DFT results

ωB97M(2)//PBE0-D3(BJ) gives the gas-phase reaction W(OtBu)6 + H2O → W(OH)(OtBu)5 + tBuOH (remark: not checked against measurements; the barrier from the reactants' complex may be much higher) a single-step enthalpy barrier at 298 K from separated reactants of 149.3 kJ mol⁻¹.

r2SCAN-D4//PBE0-D3(BJ) gives the gas-phase reaction AlMe2(NHiPr) → AlMe2(NH2) + propene (remark: not checked against measurements) a one-step activation enthalpy at 298 K of 289.5 kJ mol⁻¹.

CCSD(T)//PBE0-D3(BJ) gives the gas-phase reaction InMe2(dmp) + HF → InMe2F + NMe2Pr (dmp: 3-dimethylaminopropyl) (remark: not checked against measurements; the barrier from the reactants' complex may be much higher) a single-step enthalpy barrier at 298 K from separated reactants of 31.6 kJ mol⁻¹.

PBE0-D3(BJ)//ωB97X-D3(BJ) predicts that the protolytic ligand substitution of NbCl5(g) with CH3CH(CH3)OH(g) that produces Nb(CH3CH(CH3)O)Cl4(g) and releases HCl(g) (remark: the same calculation in ωB97M-V missed its lab check on activation energies) has an enthalpic barrier at 298 K from infinitely separated reactants along the singlet reaction path of -15.1 kJ mol⁻¹.

r2SCAN-D4//ωB97X-D3(BJ) gives the reaction of HfI4 with HCl to form HfClI3 and HI in the gas phase (remark: the same calculation in ωB97M-V missed its lab check on activation energies) an enthalpic barrier at 298 K from infinitely separated reactants along the singlet reaction path of 10.6 kJ mol⁻¹.

PBE0-D3(BJ)//ωB97X-D3(BJ) gives the formation of TiCl3 and SiCl4 from TiCl4 and SiCl3 via gas-phase abstraction (remark: the same calculation in ωB97M-V missed its lab check on activation energies) a Δ‡H at 298 K (doublet PES, referenced to separated reactants) of -9.4 kJ mol⁻¹.

r2SCAN-D4//ωB97X-D3(BJ) predicts that the gas-phase abstraction Rh(C2H4)2(acac) + H → Rh(CH3C(O)CHC(CH2)O)(C2H4)2 + H2 (acac: acetylacetonate) (remark: the same calculation in ωB97M-V missed its lab check on activation energies) has a Δ‡H at 298 K (doublet PES, referenced to separated reactants) of -3.0 kJ mol⁻¹.

PW6B95-D3(BJ)//ωB97X-D3(BJ) gives the gas-phase reaction MoO2Br2 + Si(OH)(NH2)3 → MoO2(OSi(NH2)3)Br + HBr (second reactant: a molecular model of a silanol on nitride; surface modeled: silicon nitride) (remark: not checked against measurements; another of the model's groups binds in the highest saddle, which may lie too low) an enthalpic barrier at 298 K from infinitely separated reactants along the singlet reaction path of -5.4 kJ mol⁻¹.

CCSD(T)//PBE0-D3(BJ) gives the gas-phase reaction SiMe2Cl2 + NH3 → SiMeCl2(NH2) + CH4 (remark: not checked against measurements; the barrier from the reactants' complex may be much higher) a single-step enthalpy barrier at 298 K from separated reactants of 207.3 kJ mol⁻¹.

ωB97M-V//PBE0-D3(BJ) gives the gas-phase reaction Nb(NtBu)(NEt2)3 + H2O → Nb(NtBu)(NEt2)2(OH) + HNEt2 (remark: not checked against measurements; the reactants first form a complex; the barrier from the reactants' complex may be much higher) a single-step enthalpy barrier at 298 K from separated reactants of -8.6 kJ mol⁻¹, a ΔG‡ (298 K, 1 bar), one step, relative to separated reactants of 45 kJ mol⁻¹, a ΔG‡ (500 K, 1 bar), one step, relative to separated reactants of 80 kJ mol⁻¹ and a ΔG‡ (700 K, 1 bar), one step, relative to separated reactants of 114 kJ mol⁻¹.

ωB97M-V//ωB97X-D3(BJ) predicts that the gas-phase abstraction Ru(EtCp)2 + H → Ru(cyclo[C(CH2CH2)CHCHCHCH])(EtCp) + H2 (remark: this method missed its lab check on activation energies) has a Δ‡H at 298 K (doublet PES, referenced to separated reactants) of 35.4 kJ mol⁻¹.

ωB97M-V//PBE0-D3(BJ) gives the gas-phase reaction TiCp(NMe2)3 → TiCpH(NMe2)2 + MeN=CH2 (remark: not checked against measurements) a one-step activation enthalpy at 298 K of 206.8 kJ mol⁻¹, an activation Gibbs energy ΔG‡ at 298 K and 1 bar for a single step of 215 kJ mol⁻¹, an activation Gibbs energy ΔG‡ at 500 K and 1 bar for a single step of 219 kJ mol⁻¹ and an activation Gibbs energy ΔG‡ at 700 K and 1 bar for a single step of 223 kJ mol⁻¹.

r2SCAN-D4//ωB97X-D3(BJ) gives the addition reaction MoO2F2 + SiH4 → Mo(SiH3O)(OH)F2 in the gas phase (remark: not checked against measurements) an enthalpic barrier at 298 K from infinitely separated reactants along the singlet reaction path of 146.4 kJ mol⁻¹.

PBE0-D3(BJ) gives the gas-phase reaction WCp2H2 + NH3 → WCpH2(NH2) + CpH (remark: not checked against measurements; the saddle lies below the separated products; the barrier from the reactants' complex may be much higher) a single-step enthalpy barrier at 298 K from separated reactants of 172.9 kJ mol⁻¹ and an activation entropy ΔS‡ at 298 K and 1 bar, elementary step, referenced to the isolated reactants of -152 J/(mol K).

PBE0-D3(BJ)//ωB97X-D3(BJ) gives the gas-phase reaction Si(CH3)2(N(CH3)2)2 + SiCl(OSiH3)3 → SiCl(CH3)2(N(CH3)2) + Si(OSiH3)3(N(CH3)2) (second reactant: a molecular model of a chloride; surface modeled: silica) (remark: not checked against measurements; part of the path wasn't followed, so the barrier may be higher) an enthalpic barrier at 298 K from infinitely separated reactants along the singlet reaction path of 85.3 kJ mol⁻¹.

PBE0-D3(BJ) predicts that the gas-phase reaction GaMe2(nBu) → GaHMe2 + C4H8 (C4H8: 1-butene) (remark: the same calculation in ωB97M-V missed its lab check) has a one-step activation enthalpy at 298 K of 131.3 kJ mol⁻¹ and a ΔS‡ (298 K, 1 bar), one step of -11 J/(mol K).

CCSD(T)//PBE0-D3(BJ) predicts that the gas-phase reaction SiMe3(NMe2) → SiHMe3 + MeN=CH2 (remark: not checked against measurements) has a one-step activation enthalpy at 298 K of 342.5 kJ mol⁻¹.

PBE0-D3(BJ)//ωB97X-D3(BJ) predicts that the gas-phase ligand exchange NbH3Cp2 + Al(CH3)3 → NbH2(CH3)Cp2 + AlH(CH3)2 (remark: not checked against measurements) has an enthalpic barrier at 298 K from infinitely separated reactants along the singlet reaction path of 101.4 kJ mol⁻¹.

r2SCAN-D4//PBE0-D3(BJ) predicts that the gas-phase reaction In(NiPr2)3 → InH(NiPr2)2 + iPrN=CMe2 (remark: not checked against measurements) has a one-step activation enthalpy at 298 K of 114.0 kJ mol⁻¹.

PBE0-D3(BJ)//ωB97X-D3(BJ) gives the gas-phase addition WO2Cl2 + SiH2Cl2 → WO(SiH2ClO)Cl3 (remark: not checked against measurements) an enthalpic barrier at 298 K from infinitely separated reactants along the singlet reaction path of 38.3 kJ mol⁻¹.

CCSD(T)//PBE0-D3(BJ) predicts that the gas-phase reaction Sn(OEt)4 → Sn(OH)(OEt)3 + C2H4 (remark: not checked against measurements) has a one-step activation enthalpy at 298 K of 253.7 kJ mol⁻¹.

PBE0-D3(BJ)//ωB97X-D3(BJ) gives the gas-phase reaction HfCp2Cl2 + HOSiH2OSiH2OH → Hf(OSiH2OSiH2OH)Cp2Cl + HCl (second reactant: a molecular model of a pair of neighbouring silanols; surface modeled: silica) (remark: not checked against measurements; the saddle lies below the separated products; a proton relay through the neighboring OH wasn't searched, and can be far lower; a lower saddle may exist) an enthalpic barrier at 298 K from infinitely separated reactants along the singlet reaction path of -17.0 kJ mol⁻¹.

ωB97M-V//ωB97X-D3(BJ) gives the insertion channel of the gas-phase SiH2 + SiH(CH3)3 reaction leading to CH3Si(CH3)2SiH3 (remark: this method missed its lab check on activation energies; a lower saddle may exist) an enthalpic barrier at 298 K from infinitely separated reactants along the singlet reaction path of -60.4 kJ mol⁻¹.

PBE0-D3(BJ) gives the gas-phase reaction ZnMe(vinyl) → ZnHMe + C2H2 (remark: not checked against measurements) a one-step activation enthalpy at 298 K of 238.1 kJ mol⁻¹ and a ΔS‡ (298 K, 1 bar), one step of -3 J/(mol K).